weberite-type Y3TaO7 (C2221), +2.25% shear, axes [010] and [001] by DFT-PBEsol → energy relative to the unstrained cell 2.088 meV/atom, shear stress 2.276 GPa
LaScTa2O8 (Cm), under biaxial strain of +2% in the (001) plane, other dimensions fixed by MACE-MPA-0 (machine-learned potential) → energy relative to the unstrained cell 8.699 meV/atom, mean in-plane stress, positive in tension 4.873 GPa
TaMoSe4, two-dimensional structure, uniaxial strain ε_yy = -2%, y in-plane and ⊥ shortest lattice vector by PET-OMat-S (machine-learned potential) → energy relative to the unstrained cell 2.299 meV/atom, uniaxial stress, positive in tension -1.087 N/m
monoclinic HfO2 (P21/c), under biaxial strain of +0.5% in the (010) plane by PET-OMAD-S (machine-learned potential) → energy relative to the unstrained cell 0.460 meV/atom, mean in-plane stress, positive in tension 1.305 GPa